compound; symmetry; system; method; remark; result
short-circuited Nb(111)/wurtzite Al0.67Sc0.33N(0001)/Nb(111) capacitor; -; monodomain layer 8 cation planes thick, lower-fraction cation ordered into zigzag chains, abrupt junctions, bcc Nb strained to be commensurate with the layer; PBEsol with a finer k-mesh on r²SCAN+rVV10 geometries; "the same calculation in HSE06 missed its lab check; the electrode is strained by up to 5.3%"; "n-type Schottky barrier with polarisation pointing away from the interface 0.87 eV; n-type SBH (polarization into the interface) 0.66 eV; EF − EV at the interface that the polarisation points away from 1.92 eV; depth of the valence-band maximum below the electrode Fermi level (P toward the interface) 2.13 eV"
aluminum nitride (AlN); -; Os_Al center, charge +2, spin 1/2, about Cs symmetry, nucleus: N with 1 Os at 1.94 Å and 3 Al at 1.94 to 1.95 Å, 1.94 Å from the atom with the most spin; r²SCAN on HSE06 geometries; the sign means little, as η is near 1; ¹⁴N quadrupole coupling constant e²qQ/h -2.32 MHz
the reaction Pt(CH3)3(Cp)* → Pt(cyclo[CCHCHCHCH])(CH3)3* + H* on Pt(111); -; -; harmonic transition-state theory on optB88-vdW//rev-vdW-DF2; "the same calculation in rev-vdW-DF2 missed its lab check on barriers; the barrier may be too low, as DFT didn't follow the whole path"; "200 °C forward rate constant, log10(k/s⁻¹) 8.5; 300 °C forward rate constant, log10(k/s⁻¹) 9.3; 400 °C forward rate constant, log10(k/s⁻¹) 9.8; reactive sticking coefficient at 300 °C (log10) 0.0"
strontium fluoride (SrF2); Fm-3m; CaF2-type, under pure shear stress on (001) along [100]; DFT-r2SCAN; -; "F–F distance for the most elongated F–F neighbor pair under 17.5% shear strain 2.962 angstrom; F–F distance for the most elongated F–F neighbor pair under 21% shear strain 2.996 angstrom; F–F distance for the most elongated F–F neighbor pair under 24.5% shear strain 3.037 angstrom"
a 4-atom Zn cluster on bare GaAs(110); -; lowest form found, unreacted with the surface; r²SCAN+rVV10; "this method missed its lab check; may include a change of the surface itself; the flat form isn't level"; energy to remove one atom from the cluster as an isolated adatom -0.06 eV
bare θ-TaN(0001), ending in Ta; -; "surface Ta atom (bonded to 3 N, and to Mo and Cl of the adsorbate; level with the adsorbate-free surface's top heavy atom) beside reacted MoO2Cl2 (split into ClMo (on Ta), 2 × O (on Ta) and Cl (on Ta)), coverage 1.12 per nm²"; PBEsol ΔSCF on r²SCAN+rVV10 geometries; "its lab check passed, but had no case like this; the surface is metastable, as it has a lower form; its calibration, in a metal, may not carry over; other products may be lower"; EB(Ta 4f7/2) (EF = 0, calibrated to one experimental line) 22.43 eV
beta-Si3N4; P63/m; Cd on Si's site, charge 0, spin 1, about Cs symmetry, nucleus: Si with 4 N at 1.71 to 1.73 Å, 1.73 Å from the atom with the most spin, mean of 3 alike; DFT-HSE06; -; "Voronoi spin population of the atom 0.000 electrons; PAW-sphere s spin population of the atom -0.003 electrons; PAW-sphere p spin population of the atom -0.008 electrons; d-orbital spin population in the atom's PAW sphere 0.006 electrons"
ZrSSe/PtSe2 heterobilayer (ZrSSe on top, ordered Se-Zr-S from the bottom) at the midpoint between the AbC AbC and AbC BcA stackings; -; site order bottom to top, uppercase = anion, coherently strained layers; optB86b-vdW; not checked against measurements; potential step (top vacuum minus bottom vacuum) -31.7 mV
hydroxylated β-Ga2O3(010) with 5.8 terminal and 5.8 bridging OH/nm²; -; reaction O-H* + GaMe2(OiPr) → O-GaMe(OiPr)* + CH4 (first ligand exchange), periodic surface cell, 1.37 nm²; ωB97M-V//r²SCAN+rVV10; "not checked against measurements; other bonds change too"; reaction energy excluding product desorption (separated reactants to adsorbed products) -2.62 eV
α-cristobalite SiO2(101) surface with a single-silanol density of 4.9 nm⁻²; -; "reaction O-Hf(C5H5)2Me* + H2O → O-Hf(C5H5)2(OH)* + CH4 (co-reactant's ligand exchange; following O-H* + HfCp2Me2 → O-Hf(C5H5)2Me* + CH4; the grafted Hf is bonded to one O of the surface), periodic surface cell, 1.63 nm²"; transition-state theory on ωB97M-V//r²SCAN+rVV10; "r2SCAN+rVV10 missed its lab check on barriers; the saddle may be that of another motion"; "lg(k/s⁻¹), adsorbed state → TS, at 300 °C 3.5; lg(k/s⁻¹), adsorbed state → TS, at 400 °C 4.9"
4H-silicon carbide; P6_3mc; Os_Si center, 4H polytype, charge +1, spin 1/2, on the quasi-cubic site of Si, about Cs symmetry, nucleus: Os with 4 C at 1.95 to 1.98 Å, part of the defect and with the most spin; DFT-HSE06; -; "Voronoi spin population of the atom 0.667 electrons; PAW-sphere s spin population of the atom 0.049 electrons; PAW-sphere p spin population of the atom 0.002 electrons; d-orbital spin population in the atom's PAW sphere 0.656 electrons; f component of the site's PAW-sphere spin magnetisation -0.004 electrons"
Ge at the Ru(0001)/TiN(111) coincidence interface with Ti-terminated TiN; -; 1.01 nm² of interface per solute atom, surface cell ratio 16:13, relative rotation 13.9°, residual TiN strain 0.3% / 0.3%; RPBE; "not checked against measurements; an idealized interface, with no sites tried inside the TiN"; segregation energy at the most stable site, relative to a substitutional site in bulk Ru (negative = favorable segregation) -0.63 eV
H-terminated Ge(100)-(2×1) (one H per dimer atom); -; etch step (*Ge)2(*GeH)GeF + HCl(g) → (*Ge)2GeClF + *GeH2 (HCl breaking the Ge-Ge dimer bond), supercell cross-section 1.28 nm²; HSE06-D3(BJ)//r²SCAN+rVV10 with a ωB97M-V cluster correction; not checked against measurements; initial-state adsorption energy Ead (negative for binding) -0.41 eV
the reactant complex of the gas-phase reaction CoCp(CO) + Si(OOH)(OSiH3)3 → CoH(OOSi(OSiH3)3)Cp(CO); -; "triplet; second reactant: a molecular model of a hydroperoxide; surface modeled: silica"; ωB97X-D3(BJ); -; "S − S(separated reactants) at 298 K and 1 bar -196.7 J/(mol K); Co–O distance for the extra bond between the two reactants 2.23 angstrom; MBO of the extra Co–O bond between the two reactants 0.17; Hirshfeld fragment charge (first reactant) -0.07 e; sum of atomic spin populations over the first reactant 1.95"
the gas-phase ligand exchange In(CH3)3 + GeH4 → InH(CH3)2 + GeH3CH3; -; -; transition-state theory with Eckart tunneling on ωB97M-V//ωB97X-D3(BJ); not checked against measurements; "log10(k∞/k_coll) at 100 °C -25.1; log10(k∞/k_coll) at 200 °C -20.8; log10(k∞/k_coll) at 300 °C -17.9; log10(k∞/k_coll) at 400 °C -15.8"
the reaction Cu(hfac)(cod)(g) + 1/2 N2H4(g) → Cu(s) + Hhfac(g) + cod(g) + 1/2 NHNH(g); -; Hhfac: hexafluoroacetylacetone (enol), cod: 1,5-cyclooctadiene, hfac: hexafluoroacetylacetonate; ωB97M(2) with measured sublimation enthalpies; the same calculation in ωB97M-V missed its lab check; ΔHr at 298 K 1.03 eV